Relaxed structures from a DFT study of the reaction O-Mg(C5H5)* + H2 → O-MgH* + CpH (co-reactant's ligand exchange; following O-H* + MgCp2 → O-Mg(C5H5)* + CpH; the grafted Mg is bonded to one O and one OH of the surface) on α-cristobalite SiO2(101) with 4.9 single silanols per nm²

They can include metastable forms, forms that only their symmetry keeps from distorting, and reference structures, such as a clean host or a free molecule. Many lattices were held, and may come from another functional. Learned potentials proposed many of the starting structures, and made any amorphous part.

A slab (16 H, 1 Mg, 64 O and 32 Si atoms), relaxed in r2SCAN+rVV10 with the first 40 atoms held:
113
Lattice="12.8567 0 0 -2.0524 12.6918 0 0 0 25" pbc="T T F"
H 7.08 2.814 6
H 3.353 5.987 6
H -0.375 9.16 6
H 8.755 12.333 6
H 1.73 0.184 6.474
H 10.859 3.357 6.474
H 7.132 6.53 6.474
H 3.405 9.703 6.474
O 5.86 1.102 7.332
O 2.133 4.275 7.332
O 11.262 7.448 7.332
O 7.535 10.621 7.332
Si 6.589 2.542 7.355
Si 2.862 5.715 7.355
Si -0.866 8.888 7.355
Si 8.264 12.061 7.355
Si 2.254 0.294 7.843
O 9.266 0.518 7.774
Si 11.383 3.467 7.843
O 5.539 3.691 7.774
Si 7.656 6.64 7.843
O 1.812 6.864 7.774
Si 3.929 9.813 7.843
O 10.942 10.037 7.774
O 0 2.816 7.898
O 9.129 5.989 7.898
O 5.402 9.162 7.898
O 1.675 12.335 7.898
Si 5.232 0.017 8.345
O 2.383 1.84 8.29
Si 1.505 3.19 8.345
O 11.512 5.013 8.29
Si 10.634 6.363 8.345
O 7.785 8.186 8.29
Si 6.907 9.536 8.345
O 4.058 11.358 8.29
O 7.806 2.577 8.414
O 4.078 5.75 8.414
O 0.351 8.923 8.414
O 9.48 12.096 8.414
Si 9.11 1.721 8.848
O 10.408 2.678 8.867
Si 5.379 4.896 8.854
O 6.681 5.851 8.865
Si 1.65 8.063 8.853
O 2.954 9.02 8.865
Si 10.779 11.235 8.855
O -0.776 12.194 8.864
O 1.512 3.83 9.822
O 10.65 7.013 9.82
O 6.941 10.187 9.819
O 5.244 0.633 9.853
O 8.931 1.14 10.348
O 1.458 7.451 10.333
O 10.56 10.649 10.342
O 5.198 4.339 10.36
O 9.175 5.366 11.232
O 5.442 8.522 11.195
Si 6.252 9.918 11.24
O 1.64 11.709 11.23
Si 4.499 0.406 11.27
O 0.043 2.181 11.254
Si 0.83 3.599 11.263
Si 9.968 6.78 11.258
O -0.187 4.814 11.583
O 8.948 7.99 11.585
O 5.225 11.137 11.559
O 3.58 1.669 11.656
Si 9.404 1.382 11.878
Si 5.659 4.57 11.897
Si 1.914 7.713 11.867
Si 11.052 10.854 11.876
O 3.389 7.102 12.137
O -0.359 10.2 12.105
O 10.854 0.761 12.183
O 9.497 2.945 12.246
O 7.125 3.952 12.164
O 2.034 9.28 12.177
O -1.68 12.427 12.221
O 5.782 6.139 12.274
Si 12.419 1.118 12.391
O 1.991 3.635 12.383
Si 8.675 4.329 12.381
O 11.121 6.797 12.391
Si 4.926 7.504 12.36
O 7.379 9.955 12.396
Si 1.177 10.647 12.415
O 5.654 0.343 12.468
Si -0.408 5.937 12.734
Si 8.716 9.101 12.744
Si 5.029 12.267 12.673
O 8.299 0.605 12.795
Si 3.322 2.813 12.797
O 4.598 3.808 12.843
O 0.865 6.928 12.821
O 9.971 10.11 12.832
O 8.931 5.002 13.841
O 5.163 8.257 13.796
O 1.464 11.269 13.83
O -0.178 1.768 13.859
O 4.698 11.556 14.144
H 0.73 1.716 14.196
O 2.975 2.174 14.234
H 9.846 4.964 14.162
O -0.77 5.222 14.153
H 6.061 8.172 14.152
O 8.348 8.378 14.156
H 4.923 10.616 14.236
H -0.294 4.419 14.393
H 8.773 7.536 14.358
Mg 2.799 12.344 14.534
H 3.699 1.802 14.823
H 4.776 1.068 15.54

A slab (16 H, 1 Mg, 64 O and 32 Si atoms), relaxed in r2SCAN+rVV10 with the first 40 atoms held:
113
Lattice="12.8567 0 0 -2.0524 12.6918 0 0 0 25" pbc="T T F"
H 7.08 2.814 6
H 3.353 5.987 6
H -0.375 9.16 6
H 8.755 12.333 6
H 1.73 0.184 6.474
H 10.859 3.357 6.474
H 7.132 6.53 6.474
H 3.405 9.703 6.474
O 5.86 1.102 7.332
O 2.133 4.275 7.332
O 11.262 7.448 7.332
O 7.535 10.621 7.332
Si 6.589 2.542 7.355
Si 2.862 5.715 7.355
Si -0.866 8.888 7.355
Si 8.264 12.061 7.355
Si 2.254 0.294 7.843
O 9.266 0.518 7.774
Si 11.383 3.467 7.843
O 5.539 3.691 7.774
Si 7.656 6.64 7.843
O 1.812 6.864 7.774
Si 3.929 9.813 7.843
O 10.942 10.037 7.774
O 0 2.816 7.898
O 9.129 5.989 7.898
O 5.402 9.162 7.898
O 1.675 12.335 7.898
Si 5.232 0.017 8.345
O 2.383 1.84 8.29
Si 1.505 3.19 8.345
O 11.512 5.013 8.29
Si 10.634 6.363 8.345
O 7.785 8.186 8.29
Si 6.907 9.536 8.345
O 4.058 11.358 8.29
O 7.806 2.577 8.414
O 4.078 5.75 8.414
O 0.351 8.923 8.414
O 9.48 12.096 8.414
Si 9.11 1.722 8.848
O 10.409 2.678 8.867
Si 5.379 4.896 8.854
O 6.682 5.85 8.865
Si 1.649 8.062 8.854
O 2.953 9.02 8.864
Si 10.778 11.235 8.856
O -0.776 12.193 8.864
O 1.513 3.831 9.821
O 10.653 7.013 9.82
O 6.94 10.184 9.82
O 5.242 0.63 9.855
O 1.457 7.449 10.333
O 10.556 10.655 10.345
O 8.929 1.148 10.351
O 5.196 4.339 10.359
O 0.051 2.167 11.245
O 9.177 5.356 11.22
O 5.435 8.52 11.194
Si 6.25 9.914 11.242
O 1.639 11.702 11.231
Si 4.496 0.4 11.271
Si 0.83 3.591 11.259
Si 9.968 6.772 11.253
O -0.197 4.797 11.58
O 8.942 7.977 11.578
O 5.227 11.134 11.563
O 3.577 1.662 11.66
Si 9.4 1.386 11.882
Si 5.655 4.569 11.897
Si 1.908 7.706 11.87
Si 11.045 10.849 11.881
O 3.384 7.098 12.142
O -0.364 10.199 12.106
O 10.852 0.766 12.184
O 7.123 3.953 12.162
O 2.023 9.272 12.187
O -1.691 12.42 12.242
O 9.493 2.946 12.263
O 5.779 6.138 12.274
Si 12.418 1.118 12.391
O 1.988 3.632 12.381
Si 8.672 4.333 12.378
O 11.117 6.787 12.391
Si 4.922 7.502 12.36
O 7.376 9.942 12.398
Si 1.171 10.642 12.418
O 5.651 0.337 12.471
Si -0.414 5.921 12.732
Si 8.712 9.084 12.742
Si 5.028 12.265 12.676
O 8.296 0.605 12.797
Si 3.319 2.81 12.798
O 4.595 3.805 12.842
O 0.859 6.911 12.819
O 9.965 10.095 12.832
O 8.927 5.028 13.83
O 5.163 8.255 13.796
O 1.457 11.269 13.831
O -0.178 1.789 13.851
O -0.774 5.199 14.148
H 6.063 8.173 14.147
O 8.355 8.344 14.148
O 4.698 11.556 14.148
H 0.729 1.735 14.19
O 2.971 2.176 14.237
H 9.84 4.985 14.154
H 4.922 10.616 14.242
H 8.719 7.462 14.293
H -0.337 4.364 14.351
Mg 2.794 12.347 14.529
H 3.697 1.801 14.824
H 4.768 1.075 15.526
